DFT results

At the DFT-r2SCAN level, tetragonal ZnAg2P2O7 (P4_2/mnm, no. 136) shows a shortest P–O distance of 1.51 angstrom, a shortest Zn–O distance of 1.94 angstrom and a shortest Ag–O distance of 2.37 angstrom.
According to r2SCAN+rVV10, triclinic OsAg2CsBr8 (P-1, no. 2) has a shortest Os–Br distance of 2.45 angstrom, a shortest Ag–Br distance of 2.65 angstrom and a shortest Cs–Br distance of 3.58 angstrom.
According to DFT-r2SCAN, Re2Co21B6 (Fm-3m) has a shortest Co–B distance of 2.06 angstrom, a smallest cobalt–cobalt separation d_min of 2.32 angstrom and a shortest Re–Co distance of 2.36 angstrom.
According to DFT-r2SCAN, monoclinic Ag6MgY (C2/m, no. 12) has a smallest silver–silver separation d_min of 2.88 angstrom, a shortest Mg–Ag distance of 2.88 angstrom and a shortest Y–Ag distance of 3.00 angstrom.
At the r2SCAN+U level, trigonal MnPb2Rb3F9 (P-3m1, no. 164) shows a shortest Mn–F distance of 2.11 angstrom, a shortest Pb–F distance of 2.38 angstrom and a shortest Rb–F distance of 3.23 angstrom.
According to r2SCAN+rVV10, rhombohedral Pb2SbAt (R-3m, no. 166) has a shortest Pb–Sb distance of 3.13 angstrom and a shortest Pb–At distance of 3.53 angstrom.
According to DFT-r2SCAN, monoclinic Pd4NbMg (C2/m, no. 12) has a shortest Mg–Pd distance of 2.76 angstrom, a shortest Nb–Pd distance of 2.77 angstrom and a smallest palladium–palladium separation d_min of 2.77 angstrom.
At the DFT-r2SCAN level, cubic Cu4MnHf (F-43m, no. 216) shows a smallest copper–copper separation d_min of 2.43 angstrom, a shortest Hf–Cu distance of 2.86 angstrom and a shortest Mn–Cu distance of 2.86 angstrom.